Computed values

## monoclinic NaTlSb2Se4 in C2/m, [001] axis strained uniaxially by +2%
DFT (PBE) results
remark: doubtful: the gap is so narrow that the bands may be crossed or inverted
calculated energy gap: 0.11 eV

## cubic ordered Cd0.75Hg0.25Te in P-43m, +2% equibiaxial strain in (001), other strain components zero
DFT-LDA results
remark: doubtful: the gap is so narrow that the bands may be crossed or inverted
calculated energy gap: 0.03 eV
measured: Cd0.75Hg0.25Te (alloy, F-43m): optical gap = 1.03 eV (film, electrodeposited, annealed at 300 C, optical absorption)

## Pb2ZrNbO6 in P4mm
revPBE results
calculated energy gap: 0.00 eV

## Ga2AlAs3 in P3m1, -1.5% biaxial strain in the (0001) plane
PBE0 results
calculated energy gap: 2.26 eV

## orthorhombic Ag2Se in Cmcm, relaxed from Cmcm
HSEsol results
calculated energy gap: 1.17 eV
measured: Ag2Se (orthorhombic, P212121): band gap = 0.15 eV

## trigonal ordered Sc0.5Ga0.5N in P3m1, biaxially strained by +2% in the (11-20) plane
revPBE results
calculated energy gap: 1.98 eV

## rhombohedral K2TaNbO6 in R3m, biaxially strained by -4.5% in the (11-20) plane
PBE0@PBE results
calculated energy gap: 4.66 eV
measured: unstrained KTa0.5Nb0.5O3 (alloy): band gap = 3.6 eV

## tetragonal ordered Al0.5In0.5N in P4/mmm
DFT (PBE) results
calculated energy gap: 1.12 eV
measured: Al0.5In0.5N (alloy, wurtzite, P63mc): optical gap = 2.56 eV (film, sputtered on sapphire, degenerate n-type 10^20-10^21 cm-3, Burstein-Moss shifted)

## SnSiC2 in P3m1, P3m1 order with 25% unlike pairs
HSE06 hybrid DFT results
calculated energy gap: 1.86 eV

## C49 TiSi2 in Cmcm, biaxially strained by +1.5% in the (001) plane
DFT (PBEsol) results
calculated energy gap: 0.00 eV
measured: unstrained TiSi2 (C49, Cmcm): band gap = 0 eV (metallic, no gap)

## SnO, sheet
DFT-LDA results
calculated energy gap: 2.98 eV

## orthorhombic Al2O3 in Pnnm, pressurized to 4 GPa
GW (G0W0 from PBEsol) results
calculated energy gap: 6.22 eV
measured: Al2O3 (sapphire, R-3c) at ambient pressure: band gap = 8.86 eV (perpendicular orientation)

## In3GaSe2S2 in P3m1, -3% biaxial strain in the (0001) plane
GW (G0W0 from PBE) results
calculated energy gap: 1.91 eV

## tetragonal CaCu2Ge2 in I4/mmm, lattice fixed to that of CaCu2Si2
r2SCAN meta-GGA results
calculated energy gap: 0.00 eV

## ZnTe in F-43m
GW (G0W0 from PBE) results
calculated energy gap: 2.31 eV
measured: band gap = 2.2 eV (sphalerite)

## ordered MoSe0.5Te1.5, sheet
HSE06 hybrid DFT results
calculated energy gap: 1.75 eV

## orthorhombic SrAl2ZrO6 in Imm2, biaxially strained by +0.8% in the (001) plane
HSE06@PBE results
calculated energy gap: 5.48 eV

## IrCo4 in I4/mmm
DFT (PBE) results
calculated energy gap: 0.00 eV

## baddeleyite-type TiO2 in P21/c, biaxially strained by -0.8% in the (001) plane
DFT (PBE) results
calculated energy gap: 2.25 eV
measured: TiO2 (TiO2(B)): band gap = 3.0 eV (n-type)

## hexagonal ordered Sn0.25Ge0.75Br2 in P-6m2, biaxially strained by -1.5% in the (0001) plane
HSE06@PBE results
calculated energy gap: 2.12 eV

## Sc3B5N8 in Pmm2, on the lattice of Al3B5N8
rev-vdW-DF2 results
calculated energy gap: 0.00 eV

## orthorhombic ordered Hf0.5Zr0.5O2 in Cmmm
PW91 results
calculated energy gap: 3.48 eV

## orthorhombic KScZr2O6 in Amm2
r2SCAN meta-GGA results
calculated energy gap: 3.90 eV

## orthorhombic Pb2HfTiO6 in Pmm2
MS2 results
calculated energy gap: 2.43 eV